Crystal	Case	Functional	Remark	Result
Te on Si's site near the interface of pseudomorphic Si0.75Ge0.25 on Si(001)	2.1 Å into the Si0.75Ge0.25 from interface 1, at a site bonded to 4 Si, Fermi level at the VBM of Si0.75Ge0.25, against trigonal Te and Si	HISS	one site in one model; includes a wider rearrangement of the stack; not checked against measurements	defect formation energy E_f for q = +2 0.72 eV; defect formation energy E_f for q = +1 1.48 eV; defect formation energy E_f for q = 0 2.48 eV
Zr(MeCp) adsorbed on Al-terminated D023-ZrAl3(110)	-	RPBE//rev-vdW-DF2	the same calculation in rev-vdW-DF2 missed its lab check	formation energy, ΔE_form, using solid Zr, CH4 gas and H2 gas as references 5.15 eV
oxygen interstitial (O_i) in the vicinity of the bixbyite In2O3(001)–amorphous Al2O3 interface	0.4 Å into the amorphous Al2O3 from interface 2, bonded to 2 Al + 1 In at charge +2, bonded to 4 Al at charge -2, Fermi level at the VBM of bixbyite In2O3, against O2 molecules	HISS	one site in one model; the defect moves or rebonds away from this site; its depth differs with its charge; not checked against measurements	defect formation energy E_f for q = +1 -0.34 eV; defect formation energy E_f for q = -1 4.30 eV
CH(O)CHCHCH2CHCH ring adsorbed on Rh(100)	-	r²SCAN+rVV10//rev-vdW-DF2	the same calculation in rev-vdW-DF2 missed its lab check	E_f [H2O(g)/CH4(g)/H2(g) reference] 5.19 eV
interstitial H atom in amorphous InGaSnZnO of composition In:Ga:Sn:Zn = 2:1:1:2	site-averaged, E_F at the CBM, relative to ½H2	DFT (r2SCAN)	a learned potential made the glass; not checked against measurements; some of its traps are shallow in r2SCAN, and may ionise in a larger cell	E^f (q = -1) 0.99 eV
O vacancy near the interface of SiO2 on Si0.75Ge0.25(110) strained to Si	SiO2 (amorphous), 0.3 Å in from interface 1, site with silicon coordination 2, μ_e at the Si0.75Ge0.25 valence band top, energy referred to O2 molecules	HISS	one site in one model; includes a wider rearrangement of the stack; not checked against measurements	defect formation energy E_f for q = -1 7.67 eV; defect formation energy E_f for q = -2 8.98 eV
Pt(CH3)3Cp adsorbed on Pt(111)	-	optB88-vdW//rev-vdW-DF2	the same calculation in rev-vdW-DF2 missed its lab check	formation energy (against Pt(CH3)3Cp(g)) -1.28 eV; formation energy, ΔE_form, using solid Pt, CH4 gas and H2 gas as references 8.02 eV
Cl on O's site in amorphous In-Ga-Zn oxide (In:Ga:Zn = 3:1:1)	at an O site originally bonded to Ga at 1.83 Å, In at 2.07 Å, In at 2.20 Å, Fermi level at the conduction band minimum, against ½Cl2 and ½O2	DD-PBE0	a learned potential made the glass; not checked against measurements; one site in one model; includes a lasting rearrangement of the glass	E^f (q = +1) 0.96 eV
interstitial H atom near the interface of a GeO2 layer on Ge(001)	5.0 Å into the amorphous GeO2 from interface 1, bonded to 1 O at charge +1, bonded to 1 O at charge -1, Fermi level at the VBM of Ge, against H2 molecules	hybrid DFT (HSE06)	one site in one model; includes a wider rearrangement of the stack; the H stays a proton, with its electrons on the stack's own atoms; not converged with the cell's size; not checked against measurements	defect formation energy E_f for q = -1 0.79 eV
CCH2CC(O)O_ads on iridium (100)	-	r²SCAN+rVV10//rev-vdW-DF2	the same calculation in rev-vdW-DF2 missed its lab check	E_f [CH4(g)/H2O(g)/H2(g) reference] 4.42 eV
adsorbed CF2C(O)CC(CF3)O on the Al/Cu-terminated (001) facet of the η2 phase of CuAl (lattice parameters a > c > b)	-	rev-vdW-DF2	this method missed its lab check	E_form using H2O, CH4, HF and H2 gases as references 7.58 eV
Si vacancy near the SiO2 interface with fully relaxed (001)-oriented Si0.25Ge0.75	depth 2.4 Å in Si0.25Ge0.75 from interface 1, site bonded to 2 Ge and 2 Si, E_F at VBM of Si0.25Ge0.75, relative to Si	DFT (r2SCAN)	one site in one model; includes a wider rearrangement of the stack; not checked against measurements	defect formation energy E_f for q = -1 3.04 eV